Crystal & System & Method & Remark & Initial-state Al 2p binding-energy shift caused by the defect (one atom 1.6 Å from the defect's centre) [eV] & Initial-state Al 2p binding-energy shift caused by the defect (one atom 1.7 Å from the defect's centre, the lower in value of 2 sorts there) [eV] & Initial-state Al 2p binding-energy shift caused by the defect (one atom 1.7 Å from the defect's centre, the higher in value of 2 sorts there) [eV] & Initial-state O 1s binding-energy shift caused by the defect (one atom 2.5 Å from the defect's centre) [eV] & Initial-state O 1s binding-energy shift caused by the defect (one atom 2.7 Å from the defect's centre) [eV] & Initial-state O 1s binding-energy shift caused by the defect (mean over 4 atoms 2.8 Å from the defect's centre, the 3rd highest in value of 3 sorts there) [eV] \\
\hline
Al₂O₃-covered, cation-terminated In₀.₅Ga₀.₅As(001) & O vacancy (charge 0; 3.3 Å into the amorphous Al2O3 from the interface; nearest its centre are Al at 1.6 Å, Al at 1.7 Å and Al at 1.7 Å) in a stack & PBEsol on HSE06 geometries & atoms' shifts narrowly missed their lab check; one small model of the interface; the alloy is an ordered stand-in & 0.08 & -0.08 & 0.27 & 0.07 & 0.02 & -0.02 \\